Simulation summary

technetium trichloride (TcCl3) [R-3m] by r²SCAN+rVV10 (remark: may be too low, without LO-TO splitting) => ω_max 404 cm^-1
Cs2Ag2HfS4 [C222] by r²SCAN+rVV10 => ω_max 370 cm^-1, average phonon frequency 148 cm^-1, Θ_D from the first moment of the phonon DOS 284 K, largest frequency gap in the phonon band structure 91 cm^-1, zero-point energy correction 27.5 meV atom⁻¹, isochoric specific heat capacity (298 K) 0.268 J/g·K
CuNi9O10 [P-1] by r²SCAN+U => ω_max 571 cm^-1, highest zone-centre LO frequency 571 cm^-1, average phonon frequency 318 cm^-1, Θ_D from the first moment of the phonon DOS 610 K, largest frequency gap in the phonon band structure 0 cm^-1, zero-point energy correction 59.1 meV atom⁻¹
BaMn2(P2O7)2 [P-1] by r²SCAN+U => ω_max 1299 cm^-1, highest zone-centre LO frequency 1295 cm^-1, average phonon frequency 498 cm^-1, Θ_D from the first moment of the phonon DOS 955 K, largest frequency gap in the phonon band structure 117 cm^-1, zero-point energy correction 92.6 meV atom⁻¹